## zinc monoxide (ZnO), silicon-vacancy pair (Si_Zn–V_Zn), charge +2, spin 1, about Cs symmetry, nucleus: Zn with 4 O at 1.94 to 2.00 Å, 2.0 Å from the atom with the most spin, mean of 2 alike, the higher in isotropic coupling's size of 2 such
DD-PBE0 on HSE06 geometries results
remark: the isotropic part lacks core polarization
⁶⁷Zn isotropic hyperfine interaction A_iso: -10.2 MHz
Zn-67 anisotropic HFCC A_dip (A∥ = A_iso + 2A_dip): -1.07 MHz

## indium gallium zinc oxide (InGaZnO4) (space group P2/m), hafnium-oxygen pair (Hf_In–O_i), Ga and Zn ordered in rows, charge 0, spin 1/2, on the In site with 6 O at a mean 2.19 Å, about Cs symmetry, nucleus: Zn with 6 O at 2.02 to 2.26 Å, 2.07 Å from the atom with the most spin
DD-PBE0 on HSE06 geometries results
remark: this charge is never the stable one; the isotropic part lacks core polarization
⁶⁷Zn isotropic hyperfine interaction A_iso: -23.0 MHz
Zn-67 anisotropic HFCC A_dip (A∥ = A_iso + 2A_dip): 0.72 MHz